Simulation summary

cubic indium aluminum arsenide InAl3As4 (space group P-43m, cubic), niobium replacing indium (Nb_In), chemically ordered alloy by DD-RSH-CAM -> closest niobium–arsenic distance, charge state -1 2.56 angstrom, niobium displacement from the lattice site in the -1 charge state 0.09 angstrom